- BaO<sub>6</sub>PbTi<sub>2</sub> in P4/mmm, lattice parameters set to BaPbSn<sub>2</sub>O<sub>6</sub> values: DFT (PBEsol) (remark: doubtful) orientationally averaged effective hole mass (harmonic average) 1.570 mₑ
- SiGe5N8 in Pm, -1.5% biaxial strain in the (001) plane: PBEsol+D3(BJ) (remark: doubtful) orientationally averaged effective hole mass (harmonic average) 4.688 mₑ
- ordered Hg<sub>0.5</sub>Zn<sub>0.5</sub>S in P3m1, at p = 3 GPa: DFT (PBEsol) orientationally averaged effective hole mass (harmonic average) 0.199 mₑ
- TiSiO4 in Cmmm: DFT (r2SCAN) orientationally averaged effective hole mass (harmonic average) 1.756 mₑ
- Al<sub>2</sub>GaN<sub>3</sub> in Cm: DFT (PBEsol) orientationally averaged effective hole mass (harmonic average) 0.624 mₑ
- ordered LiTa<sub>0.5</sub>Nb<sub>0.5</sub>O<sub>3</sub> in R3: DFT (PBEsol) orientationally averaged effective hole mass (harmonic average) 2.086 mₑ
- HfO<sub>3</sub>Zn in R3c, (11-20)-plane biaxial strain: +2%: DFT (PBE) orientationally averaged effective hole mass (harmonic average) 1.984 mₑ, average in-plane normal stress (+ tensile, − compressive) 5.086 GPa
- CaClF in P6<sub>3</sub>/mmc, uniaxial strain ε = +0.75% along [1-100]: PBE+D3 orientationally averaged effective hole mass (harmonic average) 1.404 mₑ
- O<sub>8</sub>ScTa<sub>2</sub>Y in C2: DFT (PBE) orientationally averaged effective hole mass (harmonic average) 2.092 mₑ, Voigt–Reuss–Hill shear modulus 61.29 GPa, VRH Young's modulus 162.4 GPa
- GeSi<sub>11</sub> in P-4m2: WC orientationally averaged effective hole mass (harmonic average) 0.207 mₑ
- KCa4AsO3 in P-6m2, -3% biaxial strain in the (10-10) plane, other dimensions held: DFT (PBE) orientationally averaged effective hole mass (harmonic average) 2.190 mₑ, strain energy per atom 13.13 meV/atom, average in-plane normal stress (+ tensile, − compressive) -2.882 GPa
- BiCa<sub>6</sub>Na<sub>2</sub>O<sub>12</sub>Sb in R-3: DFT (PBE) orientationally averaged effective hole mass (harmonic average) 2.513 mₑ
- Sr3HfTi2O9 in P4/mmm, +1% biaxial strain in the (100) plane: DFT (r2SCAN) orientationally averaged effective hole mass (harmonic average) 1.436 mₑ, strain energy per atom 2.860 meV/atom, average in-plane normal stress (+ tensile, − compressive) 3.840 GPa
- Ge3Si3N8 in Cc: DFT (r2SCAN) (remark: doubtful) orientationally averaged effective hole mass (harmonic average) 1.368 mₑ
- ScGe2SbTe5 in P3m1: rev-vdW-DF2 orientationally averaged effective hole mass (harmonic average) 0.112 mₑ
- Ca<sub>3</sub>O<sub>6</sub>S in Cmcm, at p = 2 GPa: DFT (LDA) (remark: doubtful) orientationally averaged effective hole mass (harmonic average) 1.451 mₑ